diamond cubic Si (space group Fd-3m), Zn on Si's site next to interstitial Fe, charge -1, spin 3/2, about C3v symmetry, nucleus: Si with 4 Si at 2.34 to 2.39 Å and 1 Fe at 2.46 Å, 2.46 Å from the atom with the most spin, mean of 3 alike by HSE06 -> net spin on the atom (in its Voronoi cell) 0.026 electrons, net s spin on the atom (in its PAW sphere) 0.001 electrons, net p spin on the atom (in its PAW sphere) 0.015 electrons, net d spin on the atom (in its PAW sphere) -0.003 electrons